First-principles data

Si vacancy with added 2 H near the interface of pseudomorphic Si0.75Ge0.25 on Si(001), 3.4 Å into the Si from interface 1 / HISS (remark: one site in one model; shallow levels aren't counted) / q(EF = E_VBM), Si0.75Ge0.25 1 e / stable charge state for the Fermi level at the Si0.75Ge0.25 conduction band minimum -1 e
Si dangling bond (backed by three Si) with added S near the interface of SiO2 on Si0.75Ge0.25(001) strained to Si, 0.8 Å into the Si0.75Ge0.25 from interface 2 / DFT (r2SCAN) (remark: one site in one model; shallow levels aren't counted; a lower structure may be missing; the passivant also bonds to other atoms; the defect moves or rebonds away from this site; its depth differs with its charge) / q(EF = E_VBM), Si0.75Ge0.25 1 e / stable charge state for the Fermi level at the Si0.75Ge0.25 conduction band minimum -1 e